Computed values

- orthorhombic GaB₄P₄Sb [Imm2]: BLYP (remark: doubtful: it includes the strain energy of another functional's geometry) energy of formation -0.07 eV/atom
- rhombohedral PbGe₃ [R3m]: optB86b-vdW energy of formation 0.20 eV/atom
- BiAs3S6 [Pmc21]: PET-OMAD-S+D3(BJ) (machine-learned potential) energy of formation -0.30 eV/atom
- trigonal MoZr₃STe₇ [P3m1]: rVV10 energy of formation -0.71 eV/atom
- monoclinic CaTl₂I₄ [C2/m]: MACE-MPA-0 (machine-learned potential) (remark: doubtful: it relaxed to a cell whose proportions differ from the given one's by over 8%) energy of formation -1.21 eV/atom
- Al2Ga2Sb3As [P3m1]: SevenNet-0 (machine-learned potential) energy of formation -0.22 eV/atom
- orthorhombic HgZnSSe [Pmm2]: r²SCAN energy of formation -0.56 eV/atom
- TiReSSe3 [P3m1]: r²SCAN (remark: doubtful: it includes the strain energy of another functional's geometry) energy of formation -0.71 eV/atom
- YScPdCu [Amm2]: rMS-RPBEl (remark: doubtful: it includes the strain energy of another functional's geometry) energy of formation -0.57 eV/atom
- CaGe2Zn2 [I4/mmm]: GGA-PBEsol energy of formation -0.35 eV/atom
- trigonal Ca₂CdTe₃ [P3̄m1]: r²SCAN energy of formation -1.39 eV/atom
- monoclinic InAu₂Sb [Pm]: rMS-RPBEl energy of formation -0.16 eV/atom